Compound; Symmetry; Functional; Result
Ba4GeI4; C2/m; r2SCAN+rVV10; "Vzz(Ge) 1.77 ×10²¹ V/m²; η of the EFG at Ge 0.36; Ge quadrupolar coupling constant CQ (absolute value) 8.39 MHz; frequency of the uppermost Ge NQR line 1.38 MHz"
Eu3FeO6; Cmc21; r2SCAN+U; "Vzz(Fe) -5.32 ×10²¹ V/m²; η of the EFG at Fe 0.54"
RbBaNpO4; I4mm; r2SCAN+U; "Vzz(Rb) -2.70 ×10²¹ V/m²; η of the EFG at Rb 0.03; Rb quadrupolar coupling constant CQ (absolute value) 8.71 MHz; frequency of the uppermost Rb NQR line 4.35 MHz; Vzz(Ba) -7.81 ×10²¹ V/m²; η of the EFG at Ba 0.02"
La2Rh4GaAs3; P-4m2; DFT-r2SCAN; "Vzz(La) -3.00 ×10²¹ V/m²; η of the EFG at La 0.32; La quadrupolar coupling constant CQ (absolute value) 14.9 MHz; frequency of the uppermost La NQR line 3.17 MHz; Vzz(Ga) -5.81 ×10²¹ V/m²; η of the EFG at Ga 0.00"